Simulation summary

Task: estimate the BEEF-vdW result for Ga substituting for Si in Pu₃Si₂ (space group P4/mbm) (1 in every 12 substituted) (remark: doubtful: it includes the strain energy of another functional's geometry).
Answer: energy of substitution 0.50 eV

Task: estimate the r²SCAN+rVV10 result for Zn substituting for Pt in Pt₂Cu₃ (space group C2/m) (1 in every 12 substituted).
Answer: average DOS within approximately ±0.4 eV of the Fermi level 0.494 states/eV per atom

Q: What does r²SCAN give for a neutral K self-interstitial in KNa₂BiBr₆ (space group R3) (periodic cell with 30 atoms)?
A: The total magnetization of the cell is 1 μ_B and the largest local spin magnetic moment μ_spin is 0.437 μ_B.

Task: estimate the PET-OMat-S (machine-learned potential) result for MnAl₅ (space group P6₃22).
Answer: bulk modulus K 98 GPa

Task: estimate the Stillinger-Weber (force field) result for a (010)-oriented Hg₃Zn₂Te₅ surface (space group Imm2) (t_film = 11.2 Å).
Answer: surface energy σ 0.44 J/m²

Task: estimate the MACE-MPA-0 (machine-learned potential) result for a neutral Ru self-interstitial in SrRuP (space group P4/nmm) (24-atom cell, μi = μi(pure element)).
Answer: energy of formation 1.37 eV

Q: What does r²SCAN give for a neutral vacant N site (next to 6 Zr) in HfZr₂V₂N₅ (space group R3̄m) (periodic cell with 40 atoms)?
A: The average DOS within approximately ±0.4 eV of the Fermi level is 0.518 states/eV per atom, the spin polarisation in the vicinity of the Fermi level is 52.61 %, the total magnetization of the cell is 14.99 μ_B and the largest local spin magnetic moment μ_spin is 1.656 μ_B.

Task: estimate the r²SCAN-L result for Pt substituting for Hf (12-fold site) in Hf5Te4 (space group I4/m) (10% Pt).
Answer: average DOS within approximately ±0.4 eV of the Fermi level 0.577 states/eV per atom

Task: estimate the GGA-PBEsol result for BaZn₂Al (space group R3̄m) (remark: without LO-TO splitting).
Answer: ω_max(Γ) 286 cm^-1

Q: What does SevenNet-l3i5 (machine-learned potential) give for a (101̄0)-oriented MgLaPd₂Ge₂ surface (space group P3̄m1) (t_film = 7.5 Å)?
A: The surface energy σ is 1.07 J/m².

Task: estimate the GGA-PBEsol result for CsZnAs (space group P6̄m2).
Answer: electron band mass 0.05 m_0

Task: estimate the PET-OMat-S (machine-learned potential) result for a (100)-oriented CaNi₂Cu₄ surface (space group I4/mmm) (t_film = 9.3 Å).
Answer: surface energy σ 1.35 J/m²